DFT results

CsRbAgSb (Ama2) by hybrid DFT (HSE06) → E_f -0.44 eV atom⁻¹
NaAuC2 (P4/mmm) by DFT (PBEsol) → E_f 0.34 eV atom⁻¹
CaYCuGa (F-43m) by DFT (PBEsol) → c44 44.13 GPa, unscreened plasma energy averaged over polarisation directions 4.626 eV, bulk resistivity × MFP, directional mean 12.31 10⁻¹⁶ Ω m², Hill-averaged Poisson ratio 0.277, longitudinal sound velocity vl (polycrystalline) 4.489 km/s, isotropic aggregate VS 2.491 km/s
Ta2Si (P-3m1) by r2SCAN+rVV10 → volume per atom 17.5 A^3/atom
CdZn3S3Te (Cm), uniaxial [100] strain of +3%, laterally clamped by Stillinger-Weber (force field) → energy difference ΔE with respect to the unstrained lattice 7.954 meV atom⁻¹, uniaxial stress σ (positive in tension) 3.554 GPa
Ge3SiO8 (R-3) by DFT (r2SCAN) → volume per atom 8.3 A^3/atom
LiAuH2 (R-3m), uniaxial strain ∥ [11-20]: -3% by vdW-DF2 → calculated smallest direct gap 1.360 eV
MgHg2ZnTe4 (P3m1), [11-20], [0001] shear strain component = +3.38% by DFT (r2SCAN) (remark: without LO-TO splitting) → ω_max(Γ) 262 cm^-1
BaMg2Cu2 (I4/mmm), uniaxial strain ∥ [001]: +1.5% by r2SCAN+SOC → volume per atom 23.7 A^3/atom
ScAgGaSn (Pmmm) by vdW-DF2 → volume per atom 22.1 A^3/atom
Ga3P2As (P3m1), (0001)-plane biaxial strain: -1.5% by MS2 → energy difference ΔE with respect to the unstrained lattice 6.083 meV atom⁻¹, direction-averaged in-plane stress σip (positive for tension) -3.040 GPa
cubic BaMoO3 by PET-MAD-S 1.6 (machine-learned potential) → volume per atom 13.2 A^3/atom
SrSnO3 (R-3) by hybrid DFT (HSE06) → calculated band-gap energy 4.54 eV [expt.: SrSnO3 (perovskite, Pnma): optical gap = 4.06 eV]
TaRu5 (P4/mmm) by DFT (r2SCAN) → volume per atom 14.3 A^3/atom
Ca2MgSbAs (Cmc21) by DFT (r2SCAN) → electron band mass 0.34 m_0
Ge2MnSe4 (R-3m) by r2SCAN+rVV10 → volume per atom 21.9 A^3/atom